First-principles data

Q: What does hybrid DFT (HSE06) give for CsAgF5 [C2/m]?
A: The enthalpy of formation is -1.44 eV atom⁻¹.

Q: What does DFT (PBEsol) give for Hf1 O6 Sn2 [P-31m]?
A: The enthalpy of formation is -2.25 eV atom⁻¹.

Task: estimate the DFT (r2SCAN) result for MoTlOCl4 [C2] (remark: doubtful: it includes the strain energy of another functional's geometry).
Answer: enthalpy of formation -1.38 eV atom⁻¹

Q: What does PBEsol+SOC give for Mg1 Ru2 V1 [P4/mmm] (remark: doubtful: it includes the strain energy of another functional's geometry)?
A: The enthalpy of formation is -0.19 eV atom⁻¹.

Task: estimate the DFT (r2SCAN) result for Pb3 S2 Se2 Sn1 [Cmmm].
Answer: enthalpy of formation -0.60 eV atom⁻¹

Q: What does hybrid DFT (HSE06) give for Co2Sn2Si [P-3m1]?
A: The enthalpy of formation is 0.17 eV atom⁻¹.

Task: estimate the DFT (PBEsol) result for Al1 Lu2 O6 Sc1 [C2/m].
Answer: enthalpy of formation -3.41 eV atom⁻¹

Q: What does hybrid DFT (HSE06) give for Ta2PtAl3 [P3m1]?
A: The enthalpy of formation is -0.32 eV atom⁻¹.

Task: estimate the mBEEF result for Ba2H3Br [P-3m1].
Answer: enthalpy of formation -1.17 eV atom⁻¹

Task: estimate the vdW-DF3-opt2 result for N4 Ti1 V1 Zr2 [P3m1].
Answer: enthalpy of formation -1.63 eV atom⁻¹

Task: estimate the hybrid DFT (HSE06) result for Ag2 O4 P1 Tl1 [I-42m].
Answer: enthalpy of formation -1.30 eV atom⁻¹

Task: estimate the DFT-LDA result for LaRh3Al2 [P6/mmm].
Answer: enthalpy of formation -0.89 eV atom⁻¹